YTiNO2 (#24), neutral O self-interstitial, 40-atom cell, from the pure elements by r2SCAN+rVV10 => ΔEf 1.08 eV
AgPbSeF (P4/nmm), neutral Ag interstitial, 32-atom cell, from the pure elements by vdW-DF-cx (remark: doubtful: it includes the strain energy of another functional's geometry) => ΔEf 2.17 eV
Ag2IrF6 (#162), neutral interstitial O atom, 27-atom cell, from the pure elements by PBEsol (remark: doubtful: the cell isn't fully relaxed) => ΔEf -0.35 eV
NbVC (C2/m), neutral Nb-on-V antisite, 36-atom cell, from the pure elements by optPBE-vdW (remark: doubtful: it includes the strain energy of another functional's geometry) => ΔEf -0.10 eV
Cu14ZnGe (#38), neutral vacant Cu site (site 3 of 7), 48-atom cell, from the pure elements by SG4 (remark: doubtful: it includes the strain energy of another functional's geometry) => ΔEf 1.27 eV
Sr3LaFe4O12 (#229), neutral vacant Sr site, 40-atom cell, from the pure elements by mBEEF (remark: doubtful: it includes the strain energy of another functional's geometry) => ΔEf 7.34 eV
Pb7SnSe8 (P-1), neutral Sn-on-Se antisite (site 4 of 4), 32-atom cell, from the pure elements by HSE06 (remark: doubtful: it includes the strain energy of another functional's geometry) => ΔEf 3.11 eV
Mn6Co5Ni (#71), neutral vacant Mn site (next to 6 Co and 2 Ni), 24-atom cell, from the pure elements by PET-OMat-S (machine-learned potential) => ΔEf 2.31 eV
TiCu3S4 (I-42m), neutral S-on-Ti antisite, 32-atom cell, from the pure elements by PET-MAD-S 1.6 (machine-learned potential) => ΔEf 5.33 eV
CdGa4O7 (#15), neutral vacant Ga site (site 2 of 2), 24-atom cell, from the pure elements by SCAN+rVV10 (remark: doubtful: it includes the strain energy of another functional's geometry) => ΔEf 9.78 eV
In4Ga2PAs5 (#6), neutral vacant As site (site 3 of 5), 24-atom cell, from the pure elements by rev-vdW-DF2 (remark: doubtful: it includes the strain energy of another functional's geometry) => ΔEf 2.01 eV
Sn4GeSi3 (#160), neutral vacant Si site (next to 3 Ge and 1 Si), 32-atom cell, from the pure elements by r2SCAN => ΔEf 1.89 eV